Simulation summary

Within HSE06, BaZrTe3 (Pnma) is found to have a MFP below which phonons contribute 50% of κ_lat at 300 K (HSE06, BTE) of 11.9 nm and a Γ_4ph/Γ_total of heat-carrying modes (300 K, BTE, HSE06) of 8.0 %.
Within r2SCAN, PrCoGe₃ (praseodymium cobalt germanide) (I4mm) (remark: 4f moments left out) is found to have a net magnetic moment μ of 0.00 Bohr magnetons per atom.
A (101) slab of BiInS₂ (bismuth indium sulfide) (P2₁/m) was studied in r2SCAN+rVV10, where its γ_surf equals 0.57 J m⁻².
Within Meep, on r2SCAN, intermetallic BaRhBi (Pnma) is found to have a photomask dense-line image contrast of 94.1 % and a mask-induced best-focus difference between two pitches of 8.6 nm.